Within optB88-vdW, a neutral copper vacancy in BaCuZnAl (space group R3m) (simulation box of 32 atoms) is found to have a density of electronic states g(E) within roughly 0.4 eV on either side of the Fermi level of 0.578 states/eV per atom.

Within hybrid DFT (HSE06), a neutral ruthenium vacancy (next to 6 Ru, 1 Sc and 7 Sn) in ScRu₃Sn₂ (space group P3̄m1) (simulation box of 36 atoms) (remark: doubtful) is found to have a density of electronic states g(E) within roughly 0.4 eV on either side of the Fermi level of 0.225 states/eV per atom.

Within OFR2, β-molybdenum digermanide (space group I4/mmm) is found to have a density of electronic states g(E) within roughly 0.4 eV on either side of the Fermi level of 0.240 states/eV per atom.

Within HISS, tin at the aluminum position in Rh₆Al₂B (space group Fm3̄m) (1 out of 8) is found to have a density of electronic states g(E) within roughly 0.4 eV on either side of the Fermi level of 0.381 states/eV per atom.

Br substituting for Te in Sc2AsTe (space group R-3m) (1 in 7) was studied in rev-vdW-DF2, where its density of electronic states g(E) within roughly 0.4 eV on either side of the Fermi level equals 0.503 states/eV per atom.

Within DFT (PBEsol), neutral antisite silver on the aluminum sublattice (site 1 of 3) in AgAl₆ (space group R3̄m) (simulation box of 28 atoms) is found to have a density of electronic states g(E) within roughly 0.4 eV on either side of the Fermi level of 0.352 states/eV per atom.

Within HSE12s, TiMoSiC₃ (space group P3m1) is found to have a density of electronic states g(E) within roughly 0.4 eV on either side of the Fermi level of 0.176 states/eV per atom.

Pb₂ZnSnTe₄ (space group P4/mmm) was studied in DFT (r2SCAN) (remark: doubtful), where its density of electronic states g(E) within roughly 0.4 eV on either side of the Fermi level equals 0.194 states/eV per atom.

Within DFT (r2SCAN), mercury at the gallium position in Sc₂Ag₃Ga₂ (space group C2/m) (1 out of 8) is found to have a density of electronic states g(E) within roughly 0.4 eV on either side of the Fermi level of 0.537 states/eV per atom.

La3Rh18Ga2Si10 (space group C2) (far pair) was studied in DFT (r2SCAN), where its density of electronic states g(E) within roughly 0.4 eV on either side of the Fermi level equals 0.362 states/eV per atom and its defect–defect interaction energy (negative if attractive) equals 0.050 eV.

Within DFT (r2SCAN), Sc2Ti3Mn3P4 (space group Pmm2) (remark: doubtful) is found to have a density of electronic states g(E) within roughly 0.4 eV on either side of the Fermi level of 0.515 states/eV per atom, a spin polarization near the Fermi level of 0.95 % and a maximum local spin moment of 3.757 μB.

Within DFT (PBEsol), Sr₂MgIr₄Ge₃ (space group P4̄m2) is found to have a density of electronic states g(E) within roughly 0.4 eV on either side of the Fermi level of 0.379 states/eV per atom.